Calculated properties

AlCdSbS in R3m, for T = 600 K | r2SCAN+rVV10 | third-order anharmonic force in classically sampled thermal configurations as a percent of the harmonic force 26 | % of heat-carrying phonon scattering from 4ph processes 29 | coherence contribution to lattice thermal conductivity in percent 2
Sr5As2OSe in Cmc2_1 | r2SCAN+rVV10 | vibrational Helmholtz free energy at 50 K 25 meV per atom | vibrational Helmholtz free energy at 100 K 20 meV per atom | vibrational Helmholtz free energy at 200 K -4 meV per atom | vibrational Helmholtz free energy at 298 K -39 meV per atom | vibrational Helmholtz free energy at 600 K -190 meV per atom | vibrational Helmholtz free energy at 1000 K -449 meV per atom
pseudowollastonite-type BaGeO3 in C2/c | HSE06 hybrid DFT | clamped-ion dielectric permittivity ε(∞) 2.80 | optical refractive index 1.67 | n_max − n_min 0.060 | reflectivity below the band gap 0.063 | electronic contribution to the polarizability 8.18 Å³ per formula unit; vs experimental value: BaGeO3 (hexagonal): refractive index = 1.726 (at 589 nm, greatest principal value)
GaInCu2Te4 in I-4 | r2SCAN + spin-orbit coupling (remark: The undoped crystal's own electrons and holes change the coefficient by 10 μV/K or more up to 10¹⁸ per cm³ at 600 K and up to 10¹⁹ at 900 K, and the second set's often at heavier doping and lower temperature too. Those values, of which some even have their sign reversed, hang on the gap, and on giving electrons and holes the same relaxation time. r2SCAN usually makes a gap too narrow. HSE06 gives these bands a gap of 1.00 eV) | intrinsic σ/τ along the a axis at 300 K 0.00011 ×10¹⁸ per Ω m s | intrinsic σ/τ along the a axis at 600 K 0.028 ×10¹⁸ per Ω m s | intrinsic σ/τ along the a axis at 900 K 0.25 ×10¹⁸ per Ω m s | σc/τ (undoped, 300 K) 9.7e-05 ×10¹⁸ per Ω m s | σc/τ (undoped, 600 K) 0.025 ×10¹⁸ per Ω m s | σc/τ (undoped, 900 K) 0.21 ×10¹⁸ per Ω m s
BiCoTi in F-43m | r2SCAN meta-GGA | specific heat cv at 298 K 0.220 J/g·K
Mg4B6O13 in I-43m | r2SCAN meta-GGA | ε(0) 7
SrV4O10 in Cm | r2SCAN+U and HSE06 | highest infrared-active longitudinal optical mode frequency 1043 cm⁻¹
Ga7Cs in R-3m, hole transport | HSE06 + spin-orbit coupling | peak τ-scaled power factor σS²/τ at 300 K 0.13 ×10¹⁰ W/(m K² s) | peak τ-scaled power factor σS²/τ at 600 K 0.15 ×10¹⁰ W/(m K² s) | peak τ-scaled power factor σS²/τ at 900 K 0.073 ×10¹⁰ W/(m K² s)
MnRbAs in P4/nmm | r2SCAN+rVV10 and HSE06 | centre of the most intense infrared absorption band 199 cm⁻¹ | absolute infrared intensity of the most intense band 290 km/mol | total intensity of the IR-active modes 365 km/mol | highest infrared-active longitudinal optical mode frequency 231 cm⁻¹
MoLa2O6 in I4_1/acd | r2SCAN meta-GGA | centre of the most intense infrared absorption band 762 cm⁻¹ | absolute infrared intensity of the most intense band 2162 km/mol | total intensity of the IR-active modes 8047 km/mol | highest infrared-active longitudinal optical mode frequency 916 cm⁻¹
CaNb2O6 in Pbcn | r2SCAN meta-GGA | single-axis rms displacement u_rms (Ca, 0 K) 0.048 Å | single-axis rms displacement u_rms (Nb, 0 K) 0.033 Å | single-axis rms displacement u_rms (O, 0 K) 0.057 Å
Cr2CaSrO8 in I-4m2 | r2SCAN meta-GGA | powder SHG coefficient 0.41 pm/V | d_max for E(2ω) ∥ E(ω) 0.56 pm/V | nonlinear optical Miller delta δM 0.035 pm/V